{"formula": "monoclinic ScAl3N4(010) [wurtzite (11-20)] on top of hexagonal GaN(11-20)", "xc": "r2SCAN+rVV10", "work per unit area to separate the interface into two free surfaces [J/m^2]": 4.29, "shortest nearest-neighbour distance across the interface [Å]": 1.90, "potential step due to the interface dipole [eV]": -1.29}
{"formula": "fcc Al(111) on top of cubic PbSe(111), coincidence cell 3", "xc": "r2SCAN+rVV10", "remark": "this method failed a lab check: work of separation", "work per unit area to separate the interface into two free surfaces [J/m^2]": 0.408}
{"formula": "F-43m SiC(110) on Fddd RuAl2(111)", "xc": "r2SCAN+rVV10", "work per unit area to separate the interface into two free surfaces [J/m^2]": 3.07, "shortest nearest-neighbour distance across the interface [Å]": 1.91, "potential step due to the interface dipole [eV]": 0.944}
{"formula": "δ-Ni2Si(100) on top of tetragonal MoSi2(001)", "xc": "r2SCAN+rVV10", "work per unit area to separate the interface into two free surfaces [J/m^2]": 4.28, "shortest nearest-neighbour distance across the interface [Å]": 2.18, "contact potential difference Φ(Ni2Si) − Φ(MoSi2) [eV]": -0.0182}
{"formula": "rhombohedral B6P(10-11) on top of monoclinic HfS3(001), coincidence cell 2", "xc": "r2SCAN+rVV10", "work per unit area to separate the interface into two free surfaces [J/m^2]": 1.67, "shortest nearest-neighbour distance across the interface [Å]": 1.86, "potential step due to the interface dipole [eV]": 0.305}
{"formula": "cubic SiGe(110) on top of rhombohedral NaYS2(10-14)", "xc": "r2SCAN+rVV10", "work per unit area to separate the interface into two free surfaces [J/m^2]": 0.572, "shortest nearest-neighbour distance across the interface [Å]": 2.30, "potential step due to the interface dipole [eV]": 1.58}
{"formula": "cubic ZrN(100) on top of orthorhombic BaGeO3(001)", "xc": "r2SCAN+rVV10", "remark": "this method failed a lab check: work of separation", "work per unit area to separate the interface into two free surfaces [J/m^2]": 0.780}
{"formula": "P63/mmc Na3Sb(10-11) on I-42d CuInSe2(101)", "xc": "r2SCAN+rVV10", "work per unit area to separate the interface into two free surfaces [J/m^2]": 0.857, "shortest nearest-neighbour distance across the interface [Å]": 2.64, "potential step due to the interface dipole [eV]": -2.52}